Calculated properties

Calculations on AgCuAu2Ge8P8 (space group #3) with PET-OMAD-S (machine-learned potential) yield a shear modulus (Hill average) of 20.84 GPa, a Young's modulus (Hill average) of 57.34 GPa, a highest zone-centre vibration of the computed cell of 364.3 cm⁻¹, a Poisson's ratio (Hill average) of 0.376, a longitudinal speed of sound in a polycrystal of 4.091 km/s and a transverse speed of sound in a polycrystal of 1.825 km/s. With MACE-MPA-0 (machine-learned potential), we obtain for TaZrHf2Si2 (space group #42) a shear modulus (Hill average) of 83.80 GPa, a Young's modulus (Hill average) of 213.1 GPa, a Poisson's ratio (Hill average) of 0.272, a longitudinal speed of sound in a polycrystal of 5.064 km/s, a transverse speed of sound in a polycrystal of 2.835 km/s and an elastic Debye temperature of 357.2 K. With PET-MAD-S 1.6 (machine-learned potential), we obtain for ordered Sn2HgSeS0.5Te1.5 (space group #6) a shear modulus (Hill average) of 13.05 GPa, a Young's modulus (Hill average) of 35.17 GPa, a highest zone-centre vibration of the computed cell of 263.9 cm⁻¹, an energy of mixing from Sn4Hg2S3Te3 and Sn4Hg2Se3Te3 in the Pm structure of -1.344 meV/atom, a Poisson's ratio (Hill average) of 0.347 and a longitudinal speed of sound in a polycrystal of 2.937 km/s. With EAM (force field), we obtain for AgCu6 (space group Immm) a shear modulus (Hill average) of 39.68 GPa, a Young's modulus (Hill average) of 108.4 GPa, a Poisson's ratio (Hill average) of 0.366, a longitudinal speed of sound in a polycrystal of 4.535 km/s, a transverse speed of sound in a polycrystal of 2.083 km/s and an elastic Debye temperature of 299.6 K. Calculations on GaIn2Mg3 (space group #65) with SevenNet-l3i5 (machine-learned potential) yield a shear modulus (Hill average) of 4.08 GPa, a Young's modulus (Hill average) of 11.85 GPa, a Poisson's ratio (Hill average) of 0.452, a longitudinal speed of sound in a polycrystal of 3.180 km/s, a transverse speed of sound in a polycrystal of 0.938 km/s and an elastic Debye temperature of 113.2 K. Calculations on TiRh2Ge (space group I4/mmm) with PET-OMAD-S (machine-learned potential) yield a shear modulus (Hill average) of 75.15 GPa, a Young's modulus (Hill average) of 200.8 GPa, a Poisson's ratio (Hill average) of 0.336, a longitudinal speed of sound in a polycrystal of 5.571 km/s, a transverse speed of sound in a polycrystal of 2.771 km/s and an elastic Debye temperature of 385.6 K. Calculations on Cs2LiSb (space group Cmcm) with PET-MAD-S 1.6+D3(BJ) (machine-learned potential) yield a shear modulus (Hill average) of 7.26 GPa, a Young's modulus (Hill average) of 18.44 GPa, a Poisson's ratio (Hill average) of 0.269, a longitudinal speed of sound in a polycrystal of 2.434 km/s, a transverse speed of sound in a polycrystal of 1.368 km/s and an elastic Debye temperature of 130.2 K. Calculations on MoNb4Ta3 (space group #229) with PET-OMat-S (machine-learned potential) yield a shear modulus (Hill average) of 19.36 GPa, a Young's modulus (Hill average) of 56.12 GPa, an elastic constant C11 of 243.7 GPa, an elastic constant C12 of 155.7 GPa, an elastic constant C44 of 10.34 GPa and a highest zone-centre vibration of the computed cell of 205.9 cm⁻¹. With rVV10, we obtain for ordered TiBr2I0.5Cl0.5 (space group #6) a shear modulus (Hill average) of 8.67 GPa, a Young's modulus (Hill average) of 22.18 GPa, a highest zone-centre vibration of the computed cell of 327.6 cm⁻¹ and a Poisson's ratio (Hill average) of 0.279. With SevenNet-0 (machine-learned potential), we obtain for Zn5PtLa6 (space group #65) a shear modulus (Hill average) of 12.13 GPa, a Young's modulus (Hill average) of 33.95 GPa, a Poisson's ratio (Hill average) of 0.399, a longitudinal speed of sound in a polycrystal of 3.181 km/s, a transverse speed of sound in a polycrystal of 1.303 km/s and an elastic Debye temperature of 147.8 K. Calculations on ZnCo2RhSc4 (space group #166) with PET-OMat-S (machine-learned potential) yield a shear modulus (Hill average) of 46.38 GPa, a Young's modulus (Hill average) of 121.2 GPa, an elastic constant C11 of 164.5 GPa, an elastic constant C12 of 77.40 GPa, an elastic constant C13 of 71.76 GPa and an elastic constant C33 of 169.5 GPa. Calculations on LuO2 (space group #12) with DFT (r2SCAN) yield a shear modulus (Hill average) of 78.06 GPa, a Young's modulus (Hill average) of 203.7 GPa, a Poisson's ratio (Hill average) of 0.305, a longitudinal speed of sound in a polycrystal of 5.421 km/s, a transverse speed of sound in a polycrystal of 2.872 km/s and an elastic Debye temperature of 416.2 K.